{"formula": "InSe", "sg": "R3m", "case": "+1.5% (0001) biaxial strain", "xc": "B3LYP", "calculated min. direct gap [eV]": 0.951, "observed": "unstrained InSe (rhombohedral, R3m): smallest direct gap 1.35 eV"}